Calculated properties

When α-quartz SiO2 [P3221] is calculated with diffusion Monte Carlo on cohesion (with LDA's fixed nodes, against r²SCAN), the DMC correction to the cohesive energy is 0.09 eV atom⁻¹.

When gamma-P₃N₅ is calculated with diffusion Monte Carlo on cohesion (with LDA's fixed nodes, against r²SCAN), the DMC correction to the cohesive energy is -0.03 eV atom⁻¹.

We ran diffusion Monte Carlo on cohesion (with LDA's fixed nodes, against r²SCAN) on Sr2AlSbO6 [Fm-3m] and found that its DMC correction to the cohesive energy is 0.01 eV atom⁻¹.

We ran diffusion Monte Carlo on cohesion (with LDA's fixed nodes, against r²SCAN+rVV10) on orthorhombic SiSe₂ and found that its DMC correction to the cohesive energy is -0.10 eV atom⁻¹.

We ran diffusion Monte Carlo on cohesion (with LDA's fixed nodes, against r²SCAN+rVV10) on Cs3SbS3 [P213] and found that its DMC correction to the cohesive energy is -0.08 eV atom⁻¹.

We ran diffusion Monte Carlo on cohesion (with LDA's fixed nodes, against r²SCAN+rVV10) on monoclinic As₂Se₃ [P2₁/c, monoclinic] and found that its DMC correction to the cohesive energy is -0.17 eV atom⁻¹.

We ran diffusion Monte Carlo on cohesion (with LDA's fixed nodes, against r²SCAN+rVV10) on SrAlSi₅O₂N₇ [P1, triclinic] and found that its DMC correction to the cohesive energy is -0.08 eV atom⁻¹.

We ran diffusion Monte Carlo on cohesion (with LDA's fixed nodes, against r²SCAN) on BaAlSi₅O₂N₇ [P1, triclinic] and found that its DMC correction to the cohesive energy is 0.06 eV atom⁻¹.

We ran diffusion Monte Carlo on cohesion (with LDA's fixed nodes, against r²SCAN+rVV10) on YSb₃S₆ [P2₁/m, monoclinic] and found that its DMC correction to the cohesive energy is -0.16 eV atom⁻¹.

When Rb₂Ba(CO₃)₂ [R-3m, rhombohedral] is calculated with diffusion Monte Carlo on cohesion (with LDA's fixed nodes, against r²SCAN), the DMC correction to the cohesive energy is -0.03 eV atom⁻¹.

When zinc blende AlP is calculated with diffusion Monte Carlo on cohesion (with LDA's fixed nodes, against r²SCAN+rVV10), the DMC correction to the cohesive energy is -0.17 eV atom⁻¹.

When RbSe₄ [Pbcm, orthorhombic] is calculated with diffusion Monte Carlo on cohesion (with LDA's fixed nodes, against r²SCAN+rVV10), the DMC correction to the cohesive energy is -0.15 eV atom⁻¹.

We ran diffusion Monte Carlo on cohesion (with LDA's fixed nodes, against r²SCAN) on Ca3Al2O6 [I4/mmm] and found that its DMC correction to the cohesive energy is -0.09 eV atom⁻¹.

When palmierite-type Ba₃(PO₄)₂ is calculated with diffusion Monte Carlo on cohesion (with LDA's fixed nodes, against r²SCAN+rVV10), the DMC correction to the cohesive energy is -0.17 eV atom⁻¹.

When CaSiO₃ [P2₁/c, monoclinic] is calculated with diffusion Monte Carlo on cohesion (with LDA's fixed nodes, against r²SCAN), the DMC correction to the cohesive energy is -0.03 eV atom⁻¹.

When LiB₆C [Amm2, orthorhombic] is calculated with diffusion Monte Carlo on cohesion (with LDA's fixed nodes, against r²SCAN+rVV10), the DMC correction to the cohesive energy is -0.23 eV atom⁻¹.